{"formula": "RhTlCs₂Cl₆", "sg": "No. 225", "xc": "revM06", "calculated smallest valence-to-conduction band gap at the same k-point [eV]": 4.518}
{"formula": "SrSb₄O₆Br₂", "sg": "No. 139", "case": "biaxially strained by +1.5% in the (001) plane", "xc": "HSE06+D3", "calculated smallest valence-to-conduction band gap at the same k-point [eV]": 1.459, "ΔE vs. the undeformed cell [meV per atom]": 4.757, "average in-plane stress (tensile positive) [GPa]": 2.846}
{"formula": "MgScAlTe4", "sg": "I-4", "xc": "DFT-LDA", "calculated smallest valence-to-conduction band gap at the same k-point [eV]": 1.563}
{"formula": "S", "sg": "No. 14", "case": "under an applied pressure of 6 GPa", "xc": "HSE06+D3", "calculated smallest valence-to-conduction band gap at the same k-point [eV]": 2.824}
{"formula": "InAlW₂O₈", "sg": "No. 8", "xc": "AM05", "calculated smallest valence-to-conduction band gap at the same k-point [eV]": 1.000}
{"formula": "HgPbS₂", "sg": "No. 156", "case": "under an applied pressure of 2 GPa", "xc": "DFT-LDA", "calculated smallest valence-to-conduction band gap at the same k-point [eV]": 0.871}
{"formula": "C₉H₉NO₂", "sg": "No. 2", "case": "biaxially strained by +1.2% in the (001) plane", "xc": "DD-RSH-CAM", "calculated smallest valence-to-conduction band gap at the same k-point [eV]": 5.769}
{"formula": "zinc blende CdSe", "sg": "No. 216", "case": "+2.25% axial strain in the [111] direction", "xc": "WC", "calculated smallest valence-to-conduction band gap at the same k-point [eV]": 0.321, "observed": "unstrained CdSe (zincblende, F-43m): band gap 1.7 eV (300 K)"}
{"formula": "MgCdZn4Se6", "sg": "P3m1", "xc": "GW (G0W0@HSE06)", "calculated smallest valence-to-conduction band gap at the same k-point [eV]": 2.441}
{"formula": "Ba₃P₂O₂Se₆", "sg": "No. 164", "case": "in the Ba₃P₂O₂S₆ lattice", "xc": "GGA-PBEsol", "calculated smallest valence-to-conduction band gap at the same k-point [eV]": 0.429}
{"formula": "thortveitite-type In₂Si₂O₇", "case": "biaxially strained by -3% in the (010) plane", "xc": "SCAN", "calculated smallest valence-to-conduction band gap at the same k-point [eV]": 3.558}
{"formula": "TiSnPb₂O₆", "sg": "No. 123", "xc": "WC", "calculated smallest valence-to-conduction band gap at the same k-point [eV]": 1.819}
{"formula": "Lu₂OIBr", "sg": "No. 12", "xc": "HSE06+D3(BJ)", "calculated smallest valence-to-conduction band gap at the same k-point [eV]": 0.594}
{"formula": "Lu₂C₃N₆", "sg": "No. 12", "xc": "HSE", "calculated smallest valence-to-conduction band gap at the same k-point [eV]": 3.933}
{"formula": "NaAu3TiTe4", "sg": "P-43m", "xc": "rMS-RPBEl", "calculated smallest valence-to-conduction band gap at the same k-point [eV]": 1.122}
{"formula": "RuHfBr₆", "sg": "No. 162", "case": "in the HfRuI₆ lattice", "xc": "B1WC", "calculated smallest valence-to-conduction band gap at the same k-point [eV]": 2.940}
{"formula": "Hg₂Cs₂Te₃", "sg": "No. 12", "xc": "rSCAN", "calculated smallest valence-to-conduction band gap at the same k-point [eV]": 0.494}
{"formula": "SnC9Si2", "sg": "P-4m2", "xc": "HSE", "remark": "doubtful", "calculated smallest valence-to-conduction band gap at the same k-point [eV]": 0.945}
{"formula": "C₆Cl₆", "sg": "No. 14", "xc": "r²SCAN+D3(BJ)", "calculated smallest valence-to-conduction band gap at the same k-point [eV]": 3.662}
{"formula": "InAlGa₄N₆", "sg": "No. 65", "case": "+0.8% axial strain in the [001] direction", "xc": "GW (G0W0@r²SCAN)", "calculated smallest valence-to-conduction band gap at the same k-point [eV]": 2.593}
{"formula": "Pb₄CdS₄Se", "sg": "No. 160", "xc": "HSE", "calculated smallest valence-to-conduction band gap at the same k-point [eV]": 1.013}
{"formula": "C₆H₁₂S₂", "sg": "No. 2", "case": "under an applied pressure of 0.5 GPa", "xc": "HSE06+D3", "calculated smallest valence-to-conduction band gap at the same k-point [eV]": 3.409}
{"formula": "Rb2TiBrCl5", "sg": "I4mm", "case": "+2.25% uniaxial strain along [110], other dimensions held", "xc": "HSE", "calculated smallest valence-to-conduction band gap at the same k-point [eV]": 3.195, "ΔE vs. the undeformed cell [meV per atom]": 0.355, "σ_uniaxial (tensile > 0) [GPa]": 0.351}
{"formula": "Y₂C₃N₆", "sg": "No. 12", "case": "+2.4% biaxial strain in (001), no Poisson relaxation", "xc": "DD-r²SCANH", "calculated smallest valence-to-conduction band gap at the same k-point [eV]": 4.565}
{"formula": "ZnSn₂PbS₄", "sg": "No. 10", "case": "in the PbSn₂ZnSe₄ lattice", "xc": "N12", "calculated smallest valence-to-conduction band gap at the same k-point [eV]": 0.368}
{"formula": "In₂K₃Br₅", "sg": "No. 139", "xc": "GW (G0W0@r²SCAN)", "calculated smallest valence-to-conduction band gap at the same k-point [eV]": 3.139}
{"formula": "ordered ZrS₀.₂Se₁.₈", "sg": "No. 156", "case": "biaxially strained by -1% in the (0001) plane", "xc": "optB88-vdW", "calculated smallest valence-to-conduction band gap at the same k-point [eV]": 0.844}
{"formula": "AlRbP", "sg": "No. 12", "case": "+1.6% axial strain in the [010] direction", "xc": "HSE", "calculated smallest valence-to-conduction band gap at the same k-point [eV]": 1.552, "hole effective mass (harmonic mean over directions) [m0]": 0.461, "ΔE vs. the undeformed cell [meV per atom]": 1.355, "σ_uniaxial (tensile > 0) [GPa]": 1.046}
{"formula": "Cd2SeTe", "sg": "P3m1", "xc": "r²SCAN", "calculated smallest valence-to-conduction band gap at the same k-point [eV]": 0.666}
{"formula": "Zn₂Ag₄SiGeSe₄Te₄", "sg": "No. 5", "xc": "GGA-PBEsol", "calculated smallest valence-to-conduction band gap at the same k-point [eV]": 0.301}
{"formula": "HfAc₂N₂S₂", "sg": "No. 139", "case": "ε = +3% along [001], all other strain components zero", "xc": "DD-r²SCANH", "calculated smallest valence-to-conduction band gap at the same k-point [eV]": 2.204}
{"formula": "C₈H₁₂N₄", "sg": "No. 2", "xc": "HSE06+D3", "calculated smallest valence-to-conduction band gap at the same k-point [eV]": 4.923}